According to r2SCAN meta-GGA, the Mössbauer hyperfine parameters of 193Ir in NiIr2Sn4 (R-3m, no. 166) has an Ir isomer shift δ (vs. Ir metal) of 0.16 mm/s. According to r2SCAN meta-GGA, the Mössbauer hyperfine parameters of 193Ir in Ba3IrAu (P2_1/m, no. 11) has an Ir isomer shift δ (vs. Ir metal) of 2.39 mm/s. According to r2SCAN meta-GGA, the Mössbauer hyperfine parameters of 193Ir in Zr2Ir2In (P4/mbm, no. 127) has an Ir isomer shift δ (vs. Ir metal) of 1.49 mm/s. According to r2SCAN meta-GGA, the 193Ir Mössbauer spectrum of Sc8IrPd2 (C2/m) has an Ir isomer shift δ (vs. Ir metal) of 2.41 mm/s. According to r2SCAN meta-GGA, the Mössbauer hyperfine parameters of 193Ir in double perovskite Ca2MgIrO6 has an Ir isomer shift δ (vs. Ir metal) of 0.94 mm/s. According to r2SCAN meta-GGA, the Mössbauer hyperfine parameters of 193Ir in Sc5Ni4Ir (P4/mmm, no. 123) has an Ir isomer shift δ (vs. Ir metal) of 1.35 mm/s. At the r2SCAN+rVV10 level, the Mössbauer hyperfine parameters of 193Ir in IrPtBi4 (P2/m, no. 10) shows an Ir isomer shift δ (vs. Ir metal) of 0.17 mm/s. At the r2SCAN meta-GGA level, the Mössbauer hyperfine parameters of 193Ir in LaIr3AuB (P6/mmm, no. 191) shows an Ir isomer shift δ (vs. Ir metal) of -0.02 mm/s. According to r2SCAN meta-GGA, the Mössbauer hyperfine parameters of 193Ir in MgTaNiIr (F-43m, no. 216) has an Ir isomer shift δ (vs. Ir metal) of 1.81 mm/s. At the r2SCAN meta-GGA level, the 193Ir Mössbauer spectrum of Ca2IrZn3 (R-3m) shows an Ir isomer shift δ (vs. Ir metal) of 0.14 mm/s. According to r2SCAN meta-GGA, the 193Ir Mössbauer spectrum of RhIrPt2 (Pmm2) has an Ir isomer shift δ (vs. Ir metal) of -0.06 mm/s. According to r2SCAN meta-GGA, the Mössbauer hyperfine parameters of 193Ir in Gd2Ir2Cu (Immm, no. 71) has an Ir isomer shift δ (vs. Ir metal) of 1.73 mm/s.